Calculated properties

compound	space group	theory	remark	magnetic moment [μ_B/atom]
orthorhombic Cd1 F6 In1 Rb1	Ima2	r2SCAN	-	0.00
GeTe	Pnma	optB88-vdW	-	0.00
monoclinic Ba(OH)Cl·H2O	P21/m	r2SCAN	-	0.00
rhombohedral Al3 Cu1 O6	R3	PBE	-	0.00
orthorhombic F2 Ti1	Amm2	r2SCAN+U	-	0.00
rhombohedral Li1 Nb1 O6 Sr3	R-3c	r2SCAN	-	0.00
monoclinic H3 O2 P1	P21	optB86b-vdW	-	0.00
KCuO	Cmcm	PBE	-	0.00
orthorhombic B2 Rh5 Y2	Pbam	r2SCAN	-	0.00
rhombohedral B1 Os1 Sc2	R-3m	r2SCAN	-	0.00
TlZnScTe3	R3m	r2SCAN+rVV10	-	0.00
Mg2AsN3	Cmc21	HSE06	-	0.00
monoclinic Al1 Cr1 Li2 O4	Pc	r2SCAN+U	-	0.00
orthorhombic Cu4 K1 S4	Cmmm	r2SCAN+rVV10	-	0.00
Ni6Ge2Si	P-62m	r2SCAN	-	0.00
TlV2NSe2	P4/mmm	r2SCAN	-	0.00
triclinic I5 Mn1 V1	P-1	r2SCAN+U+rVV10	-	1.00
rhombohedral Nd1 Rb1 Se2	R-3m	PBE	4f moments left out	0.00
Tl3Bi2O4Br3	P4/mmm	r2SCANh	-	0.00
monoclinic Mg3 Pt2 Y4	P2/m	r2SCAN	-	0.00
tetragonal Gd2 Pb1 Pd2	P4/mbm	PBE	-	0.00
RbXeF3	P63/mmc	r2SCAN	-	0.00
HfTa2W2C5	P3m1	r2SCAN	-	0.00
hexagonal Mg1 O2 Sr1	P63/mmc	PBE	-	0.00